Computed values

Mg₂Ge₃ (space group Pnnm, No. 58); TPSS; volume: 21.1 A^3/atom